Task: estimate the LDA result for NaNCO (R3m) (+1% biaxial strain in the (0001) plane).
Answer: hole mass (harmonic mean over directions) 2.260 m_e

Q: What does PBE+D3 give for zinc-blende AlAs (remark: doubtful)?
A: The hole mass (harmonic mean over directions) is 0.236 m_e.

Q: What does PBEsol give for cubic elpasolite Cs2NaYF6 (remark: doubtful)?
A: The hole mass (harmonic mean over directions) is 8.719 m_e.

Q: What does PBE give for ordered K1.75Na0.25O (P-43m)?
A: The hole mass (harmonic mean over directions) is 4.380 m_e and the highest zone-centre vibration of the computed cell is 303.1 cm⁻¹.

Task: estimate the LDA result for CaMg2Sb2 (P-3m1).
Answer: hole mass (harmonic mean over directions) 0.205 m_e

Q: What does PBE give for HfNiGe (F-43m) (-3.6% biaxial strain in the (001) plane, other dimensions held)?
A: The hole mass (harmonic mean over directions) is 0.514 m_e, the energy relative to the unstrained cell is 49.46 meV/atom and the mean in-plane stress, positive in tension is -15.01 GPa.

Q: What does r²SCAN give for rock-salt PbSe (Fm-3m) (+3.6% uniaxial strain along [001])?
A: The hole mass (harmonic mean over directions) is 0.140 m_e, the energy relative to the unstrained cell is 12.70 meV/atom and the uniaxial stress, positive in tension is 3.590 GPa.
Experiment gives unstrained PbSe (Fm-3m) a hole mass of 0.34 m_e (weighted average).

Task: estimate the mBJ result for HgZn2SSe2 (I-4m2).
Answer: hole mass (harmonic mean over directions) 0.391 m_e

Q: What does PBEsol give for Li2CN2 (I4/mmm) (-1% uniaxial strain along [001])?
A: The hole mass (harmonic mean over directions) is 1.106 m_e, the shear modulus (Hill average) is 14.10 GPa, the Young's modulus (Hill average) is 38.81 GPa, the elastic constant C11 is 64.02 GPa and the elastic constant C12 is 32.16 GPa.

Task: estimate the PBE result for hexagonal Li3P (P63/mmc).
Answer: hole mass (harmonic mean over directions) 0.641 m_e

Task: estimate the PBE result for CaZn2As2 (P-3m1).
Answer: hole mass (harmonic mean over directions) 0.145 m_e

Task: estimate the GFN1-xTB (tight binding) result for zinc-blende Si0.5Ge0.5 (at 2 GPa) (remark: doubtful: the gap is so narrow that the bands may be inverted).
Answer: hole mass (harmonic mean over directions) 0.216 m_e

Q: What does PBE give for antifluorite Rb2S (Fm-3m) (remark: doubtful)?
A: The hole mass (harmonic mean over directions) is 2.822 m_e.

Task: estimate the LDA result for Mg3STe2 (I-4m2).
Answer: hole mass (harmonic mean over directions) 0.448 m_e

Task: estimate the PBE result for HfSiC2 (P3m1).
Answer: hole mass (harmonic mean over directions) 0.891 m_e

Q: What does PBEsol give for B1 CsF (at 1 GPa)?
A: The hole mass (harmonic mean over directions) is 1.696 m_e, the shear modulus (Hill average) is 11.62 GPa, the Young's modulus (Hill average) is 31.00 GPa, the elastic constant C11 is 61.62 GPa and the elastic constant C12 is 15.96 GPa.
As measured, CsF (NaCl structure, Fm-3m) at ambient pressure has a shear modulus of 9.61 GPa (polycrystal, 298 K, Voigt-Reuss-Hill average of single-crystal constants, from single-crystal elastic constants), a Young's modulus of 25.41 GPa (polycrystal, 298 K, Voigt-Reuss-Hill average of single-crystal constants, from single-crystal elastic constants) and a C11 of 44.06 GPa (single crystal, 298 K, adiabatic, ultrasonic). As measured, CsF (rocksalt, Fm-3m) at ambient pressure has a C12 of 15.4 GPa.

Q: What does PBEsol give for ordered NaInSe1.5S0.5 (Cm) (remark: doubtful)?
A: The hole mass (harmonic mean over directions) is 0.633 m_e.

Task: estimate the LDA result for tetragonal BaMoO4 (at 6 GPa) (remark: doubtful).
Answer: hole mass (harmonic mean over directions) 2.568 m_e

Task: estimate the LDA result for ScInN2 (P4/mmm) (at 3 GPa) (remark: doubtful).
Answer: hole mass (harmonic mean over directions) 0.495 m_e

Task: estimate the r²SCAN result for rock-salt NaBr (Fm-3m) (-1.5% biaxial strain in the (110) plane).
Answer: hole mass (harmonic mean over directions) 1.060 m_e, energy relative to the unstrained cell 1.553 meV/atom and mean in-plane stress, positive in tension -0.703 GPa

Task: estimate the LDA result for hexagonal La2O2S (P-3m1) (+0.8% biaxial strain in the (0001) plane).
Answer: hole mass (harmonic mean over directions) 1.615 m_e

Task: estimate the PBEsol+D3(BJ) result for zinc-blende BP (F-43m) (-4.5% biaxial strain in the (111) plane).
Answer: hole mass (harmonic mean over directions) 0.280 m_e, energy relative to the unstrained cell 74.43 meV/atom and mean in-plane stress, positive in tension -25.28 GPa

Q: What does PBEsol give for smithsonite (ZnCO3) (R-3c)?
A: The hole mass (harmonic mean over directions) is 1.658 m_e.

Task: estimate the PBEsol result for TlCl (Fm-3m).
Answer: hole mass (harmonic mean over directions) 0.397 m_e
Experimentally, TlCl (phase not stated) has a hole mass of 0.98 m_e (transverse, polaron mass, 100 ellipsoid, at 5 K or lower, cyclotron resonance).